DFT results

Within r²SCAN+U, MnTi2O6 in I41md is found to have a formation energy from the elements of -2.79 eV atom⁻¹.

Within r2SCAN, Sr2RuIO6 in R-3 is found to have a formation energy from the elements of -1.83 eV atom⁻¹.

CoRhZrTe6 in P2_1/m was studied in r²SCAN+rVV10, where its formation energy from the elements equals -0.54 eV atom⁻¹.

FeIrO3 in P63/mmc was studied in r2SCAN, where its formation energy from the elements equals -1.10 eV atom⁻¹.

Within r²SCAN+rVV10, LaYCu2Te5 in P2/m (non-spin-polarized) is found to have a formation energy from the elements of -0.91 eV atom⁻¹.

C20H18O2N4 in P-1 was studied in HSE06+D3, where its formation energy from the elements equals 0.08 eV atom⁻¹.

Within r2SCAN, ZrTi2Ni3As in Pmmn is found to have a formation energy from the elements of -0.63 eV atom⁻¹.

BaZnSbTe4 in I4/mcm was studied in r2SCAN, where its formation energy from the elements equals -0.62 eV atom⁻¹.

Within r²SCAN+U, YMnO2(BO3) in P3c1 is found to have a formation energy from the elements of -2.82 eV atom⁻¹.

Within r²SCAN+U, Cr2O2(BO3) in C2/c is found to have a formation energy from the elements of -2.35 eV atom⁻¹.

SnIrS4 in C2/m was studied in r²SCAN+rVV10, where its formation energy from the elements equals -0.38 eV atom⁻¹.

Bi2Be3Cl12 in Amm2 was studied in rev-vdW-DF2, where its formation energy from the elements equals -1.34 eV atom⁻¹.

Sr3SnOSe4 in Cmcm was studied in r2SCAN, where its formation energy from the elements equals -1.78 eV atom⁻¹.

SrScAlTiO6 in P2_1/c was studied in r2SCAN, where its formation energy from the elements equals -3.50 eV atom⁻¹.

PtHf2S5 in P-3m1 was studied in r²SCAN+rVV10, where its formation energy from the elements equals -1.43 eV atom⁻¹.

Cs8Cu6MnF30 in Fm-3m was studied in r²SCAN+U, where its formation energy from the elements equals -2.20 eV atom⁻¹.

Within r²SCAN+rVV10, Sn2NbTe6 in P-1 is found to have a formation energy from the elements of -0.31 eV atom⁻¹.

Within r2SCAN, Ho8Os6Ir18B5 in Pm-3m is found to have a formation energy from the elements of -0.59 eV atom⁻¹.

Within r²SCAN+rVV10, In2Sn2O5 in P21/c is found to have a formation energy from the elements of -1.66 eV atom⁻¹.

GaHf3N5 in C2/m was studied in r2SCAN, where its formation energy from the elements equals -1.54 eV atom⁻¹.

VBO4 in C222_1 was studied in HSE06, where its formation energy from the elements equals -2.41 eV atom⁻¹.

B2O2S in Cm was studied in r²SCAN+rVV10, where its formation energy from the elements equals -1.82 eV atom⁻¹.

Ta3Ni2Ga in C2/m was studied in r2SCAN, where its formation energy from the elements equals -0.32 eV atom⁻¹.

Within r2SCAN, Ba2CuTiN3 in Pmma is found to have a formation energy from the elements of -1.02 eV atom⁻¹.

Within r²SCAN+U, SrZnNiO3 in Pmc2_1 is found to have a formation energy from the elements of -1.96 eV atom⁻¹.

Within r²SCAN+rVV10, In2CrTe6 in P-1 is found to have a formation energy from the elements of -0.30 eV atom⁻¹.

Within r2SCAN, CaAgCuCl4 in Pnma is found to have a formation energy from the elements of -1.51 eV atom⁻¹.

BaAg2MnO6 in C2/m was studied in r2SCAN, where its formation energy from the elements equals -1.18 eV atom⁻¹.

Within r²SCAN+rVV10, Ni2SbP in P-3m1 is found to have a formation energy from the elements of -0.31 eV atom⁻¹.

Sr13La6O19 in R-3 was studied in r2SCAN, where its formation energy from the elements equals -2.97 eV atom⁻¹.

Within HSE06, TlSr4Hf12TaO32 in R-3 is found to have a formation energy from the elements of -3.36 eV atom⁻¹.

Within r²SCAN+rVV10, Y2Cu3As4 in P4/nmm is found to have a formation energy from the elements of -0.84 eV atom⁻¹.